DFT results

Calculations on Cu2CdSnTe3Se (space group Cm) with DFT-r2SCAN yield a bulk modulus of 51 GPa.
Calculations on Y5W2O12 (space group C2/m) with r²SCAN+U+rVV10 yield a bulk modulus of 177 GPa.